the aqueous half-reaction [SnCl3(H2O)3]⁺ + 2 e⁻ ⇌ [SnCl3]⁻ + 3 H2O was studied in ωB97M-V/C-PCM//B3LYP-D4 with no outer waters and a literature proton hydration energy (remark: the same calculation in ωB97M-V/SMD missed its lab check), where its E° vs SHE equals 0.89 V.
Within r²SCAN-D4/SMD//B3LYP-D4 with 12 explicit outer waters, the aqueous half-reaction [Ir(NH3)4(H2O)2]⁴⁺ + e⁻ ⇌ [Ir(NH3)4(H2O)2]³⁺ (remark: the method's mean absolute error on like measurements is 0.30 V) is found to have an E° vs SHE of 2.92 V.